Calculated properties

crystal & space group & case & theory & result \\
\hline
V$_4$Cr$_2$N$_3$ & C2 & - & PBEsol+DMFT & largest long-lived d-shell local moment in the paramagnetic state 0.448 μB; maximum equal-time d-shell moment 2.041 μB; quasiparticle mass renormalization 1.388 \\
Cu2Sb-type MnAlGe & P4/nmm & - & PBEsol+DMFT & largest long-lived d-shell local moment in the paramagnetic state 2.123 μB; maximum equal-time d-shell moment 2.692 μB \\
Mg$_2$Ni & I4/mcm & - & PBEsol+DMFT & largest long-lived d-shell local moment in the paramagnetic state 0.021 μB; maximum equal-time d-shell moment 0.833 μB; quasiparticle mass renormalization 1.088 \\
MgVO$_2$ & C2/m & uniaxial [100] strain of +2%, laterally clamped & PBEsol+DMFT & largest long-lived d-shell local moment in the paramagnetic state 2.892 μB; maximum equal-time d-shell moment 2.970 μB \\
hcp Ru & P6$_3$/mmc & - & PBEsol+DMFT & largest long-lived d-shell local moment in the paramagnetic state 0.089 μB; maximum equal-time d-shell moment 1.585 μB; quasiparticle mass renormalization 1.188 \\
ZrNbAlC & P6$_3$mc & - & PBEsol+DMFT & largest long-lived d-shell local moment in the paramagnetic state 0.075 μB; maximum equal-time d-shell moment 1.692 μB; quasiparticle mass renormalization 1.037 \\
MnFe$_2$CuN & P4/mmm & - & PBEsol+DMFT & largest long-lived d-shell local moment in the paramagnetic state 3.296 μB; maximum equal-time d-shell moment 3.519 μB \\
bcc Mo & - & uniaxial strain ∥ [110]: -1% & PBEsol+DMFT & largest long-lived d-shell local moment in the paramagnetic state 0.028 μB; maximum equal-time d-shell moment 1.745 μB; quasiparticle mass renormalization 1.102 \\